{"formula": "ferrous chloride", "sg": "C2/m, No. 12", "xc": "PBEsol+U", "remark": "relaxed again into space group R-3m", "εs": 6}
{"formula": "Eu2RhIr", "sg": "Fm-3m, No. 225", "xc": "r²SCAN", "atomic volume [Å^3/atom]": 21}
{"formula": "Mn3Ru", "sg": "P4/mmm, No. 123", "xc": "r²SCAN", "maximum local magnetic moment [Bohr magnetons]": 3.69, "μ_0M_s [T]": 0.86, "absolute value of the spin polarization at EF [%]": 39, "energy advantage of parallel spin alignment over the best alternative arrangement [meV per magnetic atom]": -446}
{"formula": "SrRu2Ge2", "sg": "I4/mmm, No. 139", "xc": "r²SCAN", "E_f [eV/atom]": -0.5}
{"formula": "Lu5Ta3O6N6", "sg": "P1, No. 1", "xc": "HSE", "calculated Eg [eV]": 3.7}
{"formula": "Co3Pt", "sg": "Pmm2, No. 25", "xc": "r²SCAN", "E_f [eV/atom]": 0.0}
{"formula": "CoMn(SeO3)2", "sg": "P2_1/c, No. 14", "xc": "r²SCAN+U", "largest altermagnetic splitting between spin-up and spin-down bands [eV]": 0.18, "average altermagnetic (AM) splitting of opposite-spin bands [eV]": 0.044, "energy of the lowest non-altermagnetic order relative to the lowest altermagnetic order [meV per magnetic atom]": 1.8}
{"formula": "rock-salt SrO", "sg": "Fm-3m", "xc": "r²SCAN+rVV10", "E_f [eV/atom]": -3.0, "observed": "formation enthalpy -592 kJ/mol (NaCl type, 298 K)"}
{"formula": "K2HoIO6", "sg": "Fm-3m, No. 225", "xc": "GGA-PBE", "density ρ [g/cm^3]": 5.42}
{"formula": "KHgBi", "sg": "Pnma, No. 62", "xc": "LDA", "density ρ [g/cm^3]": 8.22, "total density of states (TDOS) at EF [per eV per atom]": 0.07}
{"formula": "LiBaSrAlO4", "sg": "Cmc2_1, No. 36", "xc": "GGA-PBE", "E_f [eV/atom]": -2.6}
{"formula": "(BCl3)(BrCl)", "sg": "Cm", "xc": "r²SCAN+D4", "density ρ [g/cm^3]": 2.15}